First-principles data

the gas-phase reaction Al(C2H5)2(acac) → AlH(C2H5)(acac) + C2H4, acac: acetylacetonate; transition-state theory on r2SCAN-D4//PBE0-D3(BJ) with Lindemann falloff (remark: the same calculation in ωB97M-V missed its lab check on main-group rates); log10 of the rate constant in s⁻¹ (300 °C, in 100 Pa of N2): -5.9
gaseous ZrMeF⁺, doublet, cation of: fluoro(methyl)zirconium; ωB97X-D3(BJ); Hirshfeld charge on the Zr atom: 1.21 e; Hirshfeld charge on the methyl ligand: -0.02 e; Hirshfeld charge on the F atom: -0.19 e; Hirshfeld spin population on the Zr atom: 0.96; Hirshfeld spin population on the methyl ligand: 0.03; Hirshfeld spin population on the F atom: 0.01
AlCl₃ on AlN(101̄0) (F on every top Al, H on every top N, one each), molecular adsorbate, areal density 1.08 nm⁻²; RPBE-D3//r2SCAN+rVV10 (remark: not checked against measurements); adsorption energy (against half a free Al2Cl6 molecule): -0.53 eV
gas-phase reaction SiH3Cl → SiHCl + H2; ωB97M(2)//PBE0-D3(BJ); reaction enthalpy at 298 K: 197.9 kJ/mol
Ni(C₅H₅)₂(s), molecular crystal, sp. gr. P21/c, Z_prim = 2, one ordered configuration of the disordered crystal; rev-vdW-DF2; mean Ni-C bond length: 2.174 Å; shortest intermolecular C-H contact: 2.72 Å; shortest intermolecular H-H contact: 2.38 Å; shortest intermolecular C-C contact: 3.52 Å; shortest intermolecular Ni-C contact: 4.34 Å
acetic acid adsorbed on amorphous SiO2 with 4.1 Si-CH3 per nm², molecular adsorbate, areal density 0.69 nm⁻²; r2SCAN+rVV10 (remark: one small patch, and a learned potential made the glass; at best metastable, as a reacted form is lower in r2SCAN+rVV10); shortest hydrogen bond (O-H···O, from the adsorbate's H to the acceptor): 2.01 Å; largest change in C-O bond length on adsorption: -0.010 Å; largest change in O-H bond length on adsorption: 0.008 Å; largest change in C-C bond length on adsorption: -0.002 Å
Ge-centred dangling bond with Si₂Ge back-bonds near the SiO₂/Si₀.₅Ge₀.₅(001) interface with Si₀.₅Ge₀.₅ at its own relaxed lattice constant, 0.9 Å into the Si0.5Ge0.5 from interface 1, total charge 0, reaction: Ge• + HF → Ge-F + H; RPBE (remark: one path at one site in one model; the released atom ends up bonded, not free; the products have a lower arrangement; not checked against measurements); energy of the final state relative to the neutral dangling bond alone and HF in the gas: 0.49 eV
clean Ru(0001), reaction Hf(NO3)4 → Hf(NO3)4* (between the inhibitors) at a full inhibitor layer of acetylacetone (enol) (bound by Hacac → C5H7O2* + ½ H2; 2.5 per nm²), supercell area 1.57 nm², p_gas = 10 Pa; transition-state theory on rev-vdW-DF2//r2SCAN+rVV10 (remark: not checked against measurements; from a constrained structure, not a true saddle; the adsorbed precursor is ionized, so this holds only at about one per cell; the inhibitors move aside, over an unknown barrier; the top may be a constrained point on the way into the layer; with estimated vibrations); log10 of the rate constant of the reaction from the adsorbed state in s⁻¹ (250 °C): 3.6
aqueous cleavage of the In-O bond of In(OH)2(H2O)-OZn(OH)(H2O)2 (a cluster model of an oxide of In, Ga, Zn or Sn, such as IGZO or ITO) by HF2⁻, 3 additional explicit waters, etchant concentration 1 mol/L, via initial coordination of the entering group to the metal; ωB97M-V/C-PCM//B3LYP-D4 (remark: this method missed its lab check; includes the metal's uptake of water; the metal may hold too few waters; forms with a further bridge, which can be much lower, were left out); Gibbs energy of the reactant complex relative to the separated reactants (25 °C): -25.1 kJ/mol; Gibbs energy of the first transition state relative to the separated reactants (In-F forms, 25 °C): -6.2 kJ/mol; Gibbs energy of the first intermediate relative to the separated reactants (with the bond whole and a new group other than water on the metal, 25 °C): -44.7 kJ/mol; Gibbs energy of the second transition state relative to the separated reactants (In-F forms, 25 °C): -27.7 kJ/mol; Gibbs energy of the second intermediate relative to the separated reactants (with the bond whole and a new group other than water on the metal, 25 °C): -69.7 kJ/mol; Gibbs energy of the third transition state relative to the separated reactants (2 H transfers, 25 °C): -33.6 kJ/mol
wz-AlN:Ga,Lu with 4.17% Ga and 4.17% Lu as percentages of all cation sites, no applied stress, one SQS realization with cell contents Al₄₄Ga₂Lu₂N₄₈; hybrid DFT (HSE06) (remark: the same calculation in r2SCAN+rVV10 missed its lab check); electromechanical coupling kt²: 7.5 %
clean Co(0001), C atom (bonded to F and 2 C, and to 2 Co of the surface) of intact adsorbed hexafluorobutadiene, adsorbed at an areal density of 1.19/nm²; PBEsol ΔSCF on r2SCAN+rVV10 geometries (remark: its lab check passed, but had no case like this); core-level C 1s binding energy (from the Fermi level, calibrated to one measured line): 286.56 eV
TaC (Fm3̄m, No. 225), vacancy-mediated Au diffusion, substitutional on the C site, paired with V_C; DFT (r2SCAN); Bader charge of Au (at the transition state): -1.00 e; magnetic moment of Au (at the transition state): 0.0 μB; relaxation volume (at the transition state): 20.4 Å³; shortest Au-C distance (at the transition state): 2.10 Å; shortest Au-Ta distance (at the transition state): 2.49 Å
HCl adsorbed on Al-terminated θ-CuAl2(001); detailed balance with unit sticking on optB88-vdW//rev-vdW-DF2 (remark: the same calculation in rev-vdW-DF2 missed its lab check on binding energies; some starts fell apart, so it may be short-lived); log10 of the desorption rate constant in s⁻¹ (200 °C): 11.7; log10 of the desorption rate constant in s⁻¹ (300 °C): 12.0; log10 of the desorption rate constant in s⁻¹ (400 °C): 12.3
amorphous Ga-Zn oxide (Ga:Zn = 1:5), O atom (bonded to 1 Ga and 2 Zn at 1.79 to 1.98 Å), defect-free, quenched sample 2; DFT (r2SCAN) (remark: such values missed their lab check; a learned potential made the glass); quadrupole coupling C_Q of ¹⁷O: 4.15 MHz; field-gradient asymmetry η: 0.70
formation of WCl₅ and HCl from WCl₆ and a free H atom via gas-phase abstraction; ωB97X-D3(BJ); reaction entropy at 298 K and 1 bar: 63.6 J/(mol K); zero-point contribution to the reaction enthalpy: 13.7 kJ/mol
wurtzite GaN (P63mc), Si on N's site, charge -1, atom: Ga with 3 N at 1.96 Å and 1 Si at 2.19 Å, 2.2 Å from the defect; HSE06 ΔSCF on r2SCAN geometries (remark: such values missed their lab check, which had only other elements); core-level Ga 2p binding-energy shift (relative to the perfect crystal): -1.03 eV
C (Fd3̄m, No. 227), stretched along [111] with all other stress components relaxed to a constant 8 GPa hydrostatic pressure, stress and strain in excess of their hydrostatic values; HSE06 on r2SCAN geometries (remark: not checked against measurements); ideal tensile strength (estimated at r2SCAN's peak strain): 107.2 GPa
SiCl₄ on anatase TiO₂(101) fluorinated to 5.2 nm⁻² terminal F plus 5.2 nm⁻² bridging F, molecular adsorbate, areal density 0.86 nm⁻²; r2SCAN+rVV10; deformation energy of the surface: 0.00 eV; deformation energy of the adsorbate: 0.00 eV; interaction energy of the deformed adsorbate and surface: -0.36 eV; nonlocal dispersion term of the adsorption energy: -0.28 eV; zero-point energy change on adsorption: 0.01 eV; highest harmonic wavenumber of the adsorbate: 615 cm-1
the gas-phase reaction B(iBu)Cl2 → BCl2 + iBu; r2SCAN-D4//PBE0-D3(BJ) (remark: not checked against measurements); bond dissociation enthalpy at 298 K: 395.9 kJ/mol
polar orthorhombic (Pca21) ZrO2 with Al on 6.25% of the cation sites, compensating vacancies on 1.56% of the O sites and uncompensated vacancies on 1.56% of the O sites, stress-free, one quasi-random Zr30Al2O62 cell, single domain, axis 1 the long one and 3 along the polarization as counted from fluorite; hybrid DFT (HSE06) (remark: not checked against measurements; uncertain, as one strain is very soft); piezoelectric constant d33: -1.4 pm/V; piezoelectric constant d31: -4.3 pm/V; piezoelectric constant d32: -2.2 pm/V; piezoelectric constant d15: -6.2 pm/V; piezoelectric constant d24: 11.4 pm/V
TiN(001)/a-ZrO₂/TiN(001) (+5.2 O/nm²), Zr atom (bonded to 8 O at 2.09 to 2.67 Å; bonded to the added O; 3.7 Å into the amorphous ZrO2 from the electrode's outer plane) at interstitial O (1.9 Å into the amorphous ZrO2 from the electrode's outer plane) in a stack; PBEsol ΔSCF on r2SCAN geometries (remark: atoms' shifts narrowly missed their lab check; one small model of the interface; includes a wider rearrangement of the stack; the oxide's binding energies are probably too high); difference of the Zr 3d binding energy from that of gaseous ZrF4 (the solid's counted from the Fermi level, and the gas's from the vacuum level): -8.93 eV
intermediate of the gas-phase ligand exchange InCp + AlCl3 → InCl + AlCpCl2, singlet, both breaking and forming bonds present; ωB97X-D3(BJ); Al-C distance (bond that the reaction forms): 2.01 Å; Al-C Mayer bond order (bond that the reaction forms): 1.07
an isolated pair of neutral Si and In atoms, lowest electronic state found, head-on collision, by centre-of-mass energy; scalar-relativistic LDA (remark: not checked against measurements); distance of closest approach (at 1 eV): 1.838 Å; distance of closest approach (at 3 eV): 1.734 Å; distance of closest approach (at 10 eV): 1.536 Å; distance of closest approach (at 30 eV): 1.290 Å; distance of closest approach (at 100 eV): 1.013 Å; distance of closest approach (at 300 eV): 0.786 Å
gaseous In(OMe), name: methoxoindium; ωB97M-V//ωB97X-D3(BJ) (remark: not checked against measurements); vertical ionization energy: 8.78 eV; adiabatic ionization energy: 8.25 eV
SiCl₃I* → SiCl₂I* + Cl* on the Si-terminated CoSi₂(111) surface; r2SCAN+rVV10//rev-vdW-DF2 (remark: the same calculation in rev-vdW-DF2 missed its lab check); activation barrier from the adsorbed reactant: 1.33 eV; energy of the transition state relative to the gas-phase reactant: 0.83 eV
regular O atom near the interface of amorphous Al₂O₃ on bixbyite In₂O₃(001), 5.2 Å into the amorphous Al2O3 from interface 1, total charge +1, reaction: among the atoms of O-H, a step that breaks Al-O, Al-O and O-H and forms In-O, Al-O, Al-O, Al-O and O-H; DFT (r2SCAN) (remark: one path at one site in one model; a more direct path may be much lower; only H's modes are counted; not checked against measurements); zero-point correction to the forward barrier (with hydrogen): -0.146 eV; zero-point correction to the forward barrier (with deuterium): -0.103 eV; zero-point correction to the reverse barrier (with hydrogen): -0.127 eV; zero-point correction to the reverse barrier (with deuterium): -0.090 eV; zero-point correction to the reaction energy (with hydrogen): -0.018 eV; zero-point correction to the reaction energy (with deuterium): -0.013 eV
amorphous oxide with a metal composition of In:Ga:Zn = 1:1:2, H that isn't a hydroxyl's at interstitial H (charge 0; with a neutral H atom or a hole on O); LAK on r2SCAN geometries (remark: a learned potential made the glass; such forms are almost never the stable ones; some sites aren't minima in HSE06; most sites ionize in HSE06); isotropic ¹H hyperfine coupling (mean over 10 sites): 747 MHz; isotropic ¹H hyperfine coupling (lowest of 10 sites): 231 MHz; isotropic ¹H hyperfine coupling (highest of 10 sites): 1081 MHz; scatter (1σ) of the isotropic ¹H hyperfine coupling (over 10 sites): 240 MHz; isotropic ¹H hyperfine coupling (mean over the 3 sites where it's bonded to 1 Zn): 1006 MHz; isotropic ¹H hyperfine coupling (mean over the 4 sites where it's bonded to 2 Zn): 688 MHz
CH3O adsorbed on Mo(110) precovered with 1.7 PhEt per nm², 1.75 nm² cell, PhEt: ethylbenzene; rev-vdW-DF2 (remark: this method missed its lab check on clean surfaces; the search may have missed a lower arrangement of the layer); formation energy (against CH4(g), H2O(g) and H2(g)): -0.32 eV
amorphous In-Ga-Zn oxide (In:Ga:Zn = 2:1:1), O atom (bonded to 3 In and 1 Zn; to 2 In and 2 Zn without the defect; 2.60 Å from the defect) at interstitial H (charge +1; as a hydroxyl; nearest metals Zn at 2.4 Å, In at 2.6 Å, Zn at 2.6 Å, Ga at 2.7 Å and In at 2.8 Å); DFT (r2SCAN) (remark: such values missed their lab check; a learned potential made the glass; includes a lasting rearrangement of the glass; the sign means little, as η is near 1); quadrupole coupling C_Q of ¹⁷O: -2.81 MHz; field-gradient asymmetry η: 0.93
B4 ZnO, Si-vacancy pair (Si_Zn–Va_Zn), charge +2, spin 1, about Cs symmetry, nucleus: Zn with 4 O at 1.94 to 2.00 Å, 2.0 Å from the atom with the most spin, mean of 2 alike, the lower in isotropic coupling's size of 2 such; hybrid DFT (HSE06) (remark: the isotropic part lacks core polarization); isotropic ⁶⁷Zn hyperfine coupling a: -9.68 MHz; axial ⁶⁷Zn hyperfine coupling b (A∥ = a + 2b): -0.93 MHz
an isolated pair of neutral P and Zn atoms, lowest electronic state found, relative to the separate atoms; scalar-relativistic PBE0 (remark: not checked against measurements); interaction energy (1.1 Å apart): 41.41 eV; interaction energy (1.2 Å apart): 27.32 eV; interaction energy (1.3 Å apart): 17.94 eV; interaction energy (1.4 Å apart): 11.58 eV; interaction energy (1.5 Å apart): 7.253 eV; interaction energy (1.6 Å apart): 4.351 eV
the gas-phase ion-pair formation e⁻ + NiF(dmap) → NiF⁻ + dmap⁺ (rearranged) + e⁻, dmap: 1-dimethylamino-2-propoxo; PBE0-D3(BJ)//ωB97X-D3(BJ) (remark: not checked against measurements; a ground state's spin is unsure); thermochemical threshold energy at 0 K: 7.99 eV